compound; system; theory; remark; result
dissociation step CO(a) → C(a) + O(a) on Ru(0001) with a pre-existing adlayer of 11.8 F atoms per nm²; 1.02 nm² cell; harmonic transition-state theory on r²SCAN+rVV10//rev-vdW-DF2; "the same calculation in rev-vdW-DF2 missed its lab check on clean surfaces' barriers; the barrier may be far too high, as the path may not begin at the reactant's lowest pose"; "log10 of the forward rate constant in s⁻¹ at 200 °C -27.8; log10 of the forward rate constant in s⁻¹ at 300 °C -20.9; log10 of the forward rate constant in s⁻¹ at 400 °C -16.0; log10 of the reverse reaction rate per site in s⁻¹ at unit coverages and 300 °C -5.7; log10 of the reactive sticking coefficient at 300 °C, neglecting site blocking by the layer -24.3"
N2O* → NO* + N* on Mo(110) precovered with 1.7 C6H6/nm²; 1.75 nm² cell; harmonic transition-state theory on rev-vdW-DF2; "this method missed its lab check on clean surfaces' barriers; an adsorbed state may be short-lived; it may split as it lands; the barrier may be too high, as the path starts above the reactants' lowest state; the layer rearranges into a higher form than its reference, and a lower one may exist; a lower path, on which other bonds change too, may exist"; "log10 of the forward rate constant in s⁻¹ at 200 °C 5.4; log10 of the forward rate constant in s⁻¹ at 300 °C 6.8; log10 of the forward rate constant in s⁻¹ at 400 °C 7.8"
the reaction CH2C(C)C(C)CH2* → CH2C(C)CC* + CH2* on Al/Ru-terminated RuAl(110); -; harmonic transition-state theory on r²SCAN+rVV10//rev-vdW-DF2; "the same calculation in rev-vdW-DF2 missed its lab check on barriers; the slab's lower magnetic state isn't used"; "log10 of the forward rate constant in s⁻¹ at 200 °C -0.8; log10 of the forward rate constant in s⁻¹ at 300 °C 1.7; log10 of the forward rate constant in s⁻¹ at 400 °C 3.5; log10 of the reverse reaction rate per site in s⁻¹ at unit coverages and 300 °C 3.4"
surface reaction RhCl(PF3)2* + Si* ⟶ Rh(PF3)2* + SiCl* on the Rh(211) slab; -; harmonic transition-state theory on RPBE//rev-vdW-DF2; "a bond is so stretched that an adsorbate may be little more than its pieces; a lower path, on which other bonds change too, may exist; the barrier may be far too high, as the path may not begin at the reactant's lowest pose"; "log10 of the forward rate coefficient in s⁻¹ per surface site at 200 °C, for unit coverages of the reactants -0.6; log10 of the forward rate coefficient in s⁻¹ per surface site at 300 °C, for unit coverages of the reactants 1.7; log10 of the forward rate coefficient in s⁻¹ per surface site at 400 °C, for unit coverages of the reactants 3.3"